Simulation summary

Formula	Symmetry	System	Theory	Remark	ΔE_sub [eV]
Sc2Ge2Te5	P-3m1	point defect Ga_Ge, 1 in 8	rVV10	-	-0.24
Ge5HfN8	I-4	point defect Al_Ge (site 2 of 2), 1 in 10	PBE	doubtful: it includes the strain energy of another functional's geometry	-1.53